Calculated properties

GePb2Si2C4Sn (P1), +1% uniaxial strain along [001], other dimensions held / DFT (PBEsol) (remark: without LO-TO splitting) / highest zone-center phonon frequency 723 cm-1